Simulation summary

ωB97X-D3(BJ) predicts that NiHCl + BH3 → NiH2 + BH2Cl (gas-phase ligand exchange) has a distance between the Ni and Cl atoms of the reacting bond in the first reactant of 2.12 angstrom, a Mayer bond order of the reacting Ni-Cl bond in the first reactant of 0.98, a Hirshfeld atomic charge on nickel in reactant 1 of 0.42 e, a r(B-H) for the reacting bond of reactant 2 of 1.20 angstrom, a Mayer bond order of the reacting B-H bond in the second reactant of 0.98 and a Hirshfeld charge on B in the second reactant of 0.18 e. ωB97X-D3(BJ) gives the reactant complex of the gas-phase ligand exchange NiCl2 + GeH4 → NiHCl + GeH3Cl (triplet) a length of the Ni–Cl bond that is cleaved in the reaction of 2.11 angstrom, a MBO(Ni–Cl) for the bond broken during the reaction of 1.02, a length of the Ge–H bond that is cleaved in the reaction of 1.59 angstrom, a MBO(Ge–H) for the bond broken during the reaction of 0.67, a Ni–H separation for the bond created by the reaction of 1.78 angstrom and a Mayer bond order of the Ni–H bond formed in the reaction of 0.30. ωB97X-D3(BJ) gives Ni(CH3)Cl + Al(CH3)3 → Ni(CH3)2 + Al(CH3)2Cl (gas-phase ligand exchange) a distance between the Ni and Cl atoms of the reacting bond in the first reactant of 2.12 angstrom, a Mayer bond order of the reacting Ni-Cl bond in the first reactant of 0.97, a Hirshfeld atomic charge on nickel in reactant 1 of 0.45 e, a r(Al-C) for the reacting bond of reactant 2 of 1.96 angstrom, a Mayer bond order of the reacting Al-C bond in the second reactant of 1.05 and a Hirshfeld charge on Al in the second reactant of 0.59 e.